Measurements on CuBr (F-43m) find a formation enthalpy of -104.6 kJ/mol, or -0.5421 eV/atom (298 K).
Task: estimate the r²SCAN+rVV10 result for γ-copper(I) bromide (F-43m, No. 216).
Answer: formation energy -0.30 eV per atom

Task: estimate the LAK result for mullite-type BiMn2O5.
Answer: spin moment of Mn 3.27 μB